DFT results

Crystal & Case & Functional & Remark & pre-recoil average Bader net charge of the silicon atoms bonded to it [e] \\
\hline
Si(100)-(2×1) with H-saturated dimers (1 H on each dimer Si) & recoil ejection of H from the surface, kick 50° from the outward normal at a random open azimuth to the outermost H, which has 1 H-Si bond to the surface, 1.18 nm² cell at 0 K & r2SCAN & Bader's method divides the host's own bonds unreliably & 0.60 \\